Computed values

| Compound | Space group | Theory | Result |
|---|---|---|---|
| Cs5PTe | P4/mmm | r2SCAN+rVV10 | E_form -0.8 eV per atom |
| NaFe3V3O12 | P1 | r2SCAN+U | Fe 3d electron count per atom (filled states) 5.8; DOS-weighted average of E − E_VBM over occupied Fe 3d states -6.18 eV; V 3d electron count per atom (filled states) 2.9; DOS-weighted average of E − E_VBM over occupied V 3d states -5.09 eV; O 2p electron count per atom (filled states) 4.9; DOS-weighted average of E − E_VBM over occupied O 2p states -4.30 eV |
| Ti4Co5Ga | P4/mmm | DFT-r2SCAN | average Bader volume of Ti 9.7 Å^3; average Bader volume of Co 15.7 Å^3; average Bader volume of Ga 12.9 Å^3 |
| La2YCuS5 | Pnma | DFT-r2SCAN | electron effective mass along the b axis 0.51 m0; electron effective mass along c 0.74 m0; electron effective mass m_e* along the a direction 1.2 m0 |